Calculated properties

- tetragonal tungsten oxytetrachloride [I4, No. 79]: PBE (remark: without LO-TO splitting) top zone-centre optical mode 815 cm⁻¹